crystal; space group; theory; avg. Fermi velocity v_F [10⁵ m/s]
InBNAs; R3m; DFT-PBEsol; 9.924